| Formula | Symmetry | Functional | Cell length a [angstrom] | Cell parameter along the c axis [angstrom] | Density [g/cm^3] | Mean nearest-neighbour (NN) spacing [angstrom] |
|---|---|---|---|---|---|---|
| SnTiScN | No. 164 | r²SCAN | 3.224 | 13.91 | 5.980 | 2.366 |